DFT results

Within r²SCAN, Ba2ZnO2Cl2 (C2/m) is found to have an electron effective mass of 0.47 m_e. BeMg3S2Se2 (R3m) ((10-10) biaxial strain, ε = -1.5%) was studied in PBEsol, where its electron effective mass equals 0.25 m_e. Within HSE06+D3, HfTeHI (R3m) (shear strain of +6.75% between the [1-100] and [0001] directions) (remark: doubtful) is found to have an electron effective mass of 0.48 m_e. C4H3FeO4P (Cc) was studied in rev-vdW-DF2 (remark: doubtful), where its electron effective mass equals 3.20 m_e. Within rev-vdW-DF2, ZnSnSSe (P63mc) is found to have an electron effective mass of 0.43 m_e. Within PBEsol, MnZnGa4O8 (F-43m) ((111) biaxial strain, ε_∥ = +2%, ε_⊥ = 0) is found to have an electron effective mass of 0.18 m_e. Within GLLB-SC, SrPbH2O2ClBr (P3m1) (uniaxially strained by +1.6% along [11-20], zero transverse strain) is found to have an electron effective mass of 0.62 m_e. Within PBEsol, Ge5Si2 (R3m) (at 6 GPa) (remark: doubtful: the gap is so narrow that the bands may be inverted) is found to have an electron effective mass of 0.25 m_e. CSe2 (R-3m) was studied in r2SCAN+D3(BJ), where its electron effective mass equals 1.39 m_e. Within HLE16, AlAsO4 (C2221) ((001) biaxial strain, ε_∥ = -3%, ε_⊥ = 0) is found to have an electron effective mass of 0.88 m_e. Within rVV10, C7H3ClN2O2 (P-1) (under 4.5 GPa) (remark: doubtful: the cell isn't fully relaxed) is found to have an electron effective mass of 5.74 m_e. Within HSE12s, C12H12P2S2 (P-1) (under 3 GPa) (remark: doubtful) is found to have an electron effective mass of 1.16 m_e. C6H4BBrO2 (C2/c) ((001) biaxial strain, ε = -1.5%) was studied in r²SCAN, where its electron effective mass equals 1.64 m_e. ordered AlTeBr0.25Cl0.25I0.5 (P1) was studied in r2SCAN+D3(BJ), where its electron effective mass equals 0.36 m_e. LuAlH6 (R-3m) (under 2 GPa) was studied in LDA, where its electron effective mass equals 0.26 m_e. chalcopyrite ZnGeP2 (I-42d) was studied in r²SCAN, where its electron effective mass equals 0.36 m_e. Within SOGGA, C2H7N3S2 (P-1) is found to have an electron effective mass of 1.62 m_e. C4H8N2O3 (P21) (under 2 GPa) was studied in r2SCAN+D3(BJ), where its electron effective mass equals 3.01 m_e. Within rVV10, Mg2ZrGeN4 (P2/m) is found to have an electron effective mass of 0.14 m_e. Mg2Cd2ZnS5 (Cm) was studied in PBEsol, where its electron effective mass equals 0.19 m_e. Within TASK, CaSnBr4 (C2/m) is found to have an electron effective mass of 0.69 m_e. Within HSE06+D3, C2As2F12N2Te4 (P21/c) (under 1 GPa) (remark: doubtful) is found to have an electron effective mass of 2.41 m_e. AgCuBi2O2Se2 (P-4m2) was studied in AM05 (remark: doubtful: the gap is so narrow that the bands may be inverted), where its electron effective mass equals 0.11 m_e. C8H7SbSe2 (P21) was studied in r2SCAN+rVV10, where its electron effective mass equals 0.61 m_e. Within HSE06, ordered Mg0.25Hg0.25Zn0.5Te (R3m) is found to have an electron effective mass of 0.10 m_e. Within rev-vdW-DF2, ordered In0.875Ga0.125Se0.5S0.5 (P3m1) ((0001) biaxial strain, ε = -1.5%) is found to have an electron effective mass of 0.12 m_e. Within AM05, CaCdPH (R-3m) (using the CaZnPH cell parameters) (remark: doubtful: the gap is so narrow that the bands may be inverted) is found to have an electron effective mass of 0.50 m_e. Li2InGaSSe3 (P1) was studied in HSE06, where its electron effective mass equals 0.27 m_e. Within mBEEF, α-UCdO4 ((0001) biaxial strain, ε_∥ = +4.5%, ε_⊥ = 0) (remark: doubtful: the result may have an error that comes from the set-up or the analysis) is found to have an electron effective mass of 4.29 m_e. Within LDA, C6H2B2Cl2Se4 (P-1) (under 2 GPa) is found to have an electron effective mass of 1.10 m_e. Within HSE06+D3, C6H6AlIO2 (P-1) (remark: doubtful) is found to have an electron effective mass of 4.20 m_e. NaIn3As2Se2 (P-4m2) was studied in PBEsol (remark: doubtful: the gap is so narrow that the bands may be inverted), where its electron effective mass equals 0.04 m_e.